Simulation summary

Calculations on a two-dimensional crystal of alpha-V2O5 (Pmmn) (2 ML) with r²SCAN+D3(BJ) yield a cleaving energy of 0.50 J/m2.
Calculations on manganese iridium cobalt germanide (Mn2IrCoGe2) (P-6m2) with SevenNet-l3i5 (machine-learned potential) yield a volume of 13.5 Å³/atom.
With HSE06 hybrid DFT, we obtain for a (1 1 0) slab of tiemannite (HgSe) (d_slab = 4.3 Å) a calculated band gap E_g of 1.88 eV. Experiment gives bulk HgSe (F-43m) a band gap of 0.0 eV (zero-gap material).
With WC, we obtain for boron substituting for fluorine in silver fluoride (Ag2F) (P-3m1) (1 out of 9) (remark: doubtful: it includes the strain energy of another functional's geometry) an energy of substitution of 5.08 eV.
Calculations on intermetallic LiHg3 (P6_3/mmc) with r²SCAN+D3(BJ) yield an average DOS within approximately ±0.2 eV of the Fermi level of 0.282 states/eV per atom.
With DFT (PBEsol), we obtain for manganese substituting for titanium in ilmenite (TiFeO3) (25% Mn-doped) a lattice constant a of 4.991 angstrom, a unit-cell parameter c of 13.86 angstrom, a mean dopant-site bond length (CN = 6) of 1.936 angstrom and a relative change in mean atomic volume of -1.473 %.
With DFT (PBE), we obtain for yttrium scandium indium nitride (YSc2In2N5) (Immm) (remark: doubtful) a CBM effective mass of 0.61 m₀.
Calculations on hafnium niobium tungsten oxide (HfNbW2O8) (Pmmm) with DFT (PBEsol) (remark: doubtful: the cell and its end members may not have kept one structure) yield a HfNb3O8–HfW3O8 mixing energy (Pmmm endmembers as reference) of 15.15 meV atom⁻¹.
Calculations on a (1 0 1) slab of cobalt nickel silicide (CoNiSi4) (P4/mmm) (d_slab = 6.2 Å) with revPBE yield a calculated band gap E_g of 0.00 eV.
Calculations on a (11-20)-oriented intermetallic WCo surface (P-6m2) (d_slab = 8.1 Å) with r2SCAN meta-GGA yield a calculated band gap E_g of 0.00 eV.
Calculations on a (0 1 0)-oriented ordered CdS0.5Se0.25Te0.25 surface (Cm) (d_slab = 8.6 Å) with DFT (PBEsol) yield an electron affinity χ of 4.15 eV.
With DFT (PBE), we obtain for ScInN2 (P4/mmm) (remark: doubtful: it includes the strain energy of another functional's geometry) an E_form of -0.72 eV/atom.
With r2SCAN meta-GGA, we obtain for a (1 0 0) slab of lanthanum copper silicide (LaCu2Si2) (I4/mmm) (d_slab = 6.2 Å) (remark: doubtful: it includes the strain energy of another functional's geometry) an E_surf of 1.55 J/m2.
Calculations on Sc2TiSiO7 (Cm) with rev-vdW-DF2+U yield a calculated band gap E_g of 4.14 eV.
With revPBE, we obtain for a two-dimensional crystal of WMoS3O (remark: doubtful) an electron affinity χ of 4.36 eV.
With PBE+D3, we obtain for ordered In0.5Ga0.5N (P-4m2) a volume of 13.8 Å³/atom.